Simulation summary

Crystal  Case  Theory  Remark  Result
tantalum at the Σ9 (114)[1-10] symmetric tilt grain boundary in fcc copper  replacing Cu at the most open boundary site, coverage of one solute atom per 1.08 nm²  r2SCAN  this method missed its lab check  segregation energy from a substitutional site in bulk Cu (negative if bound) -0.60 eV
Ta at the Cu(111)/C-terminated 3C-SiC(-1-1-1) coincidence interface  one solute atom per 0.72 nm², with SiC strained -1.4% and -1.4% to fit a 13:9 surface-cell match at 13.9° rotation  PBEsol  not checked against measurements; an idealized interface, with no sites tried inside the SiC  segregation energy from a substitutional site in bulk Cu (negative if bound) (most stable site) -1.67 eV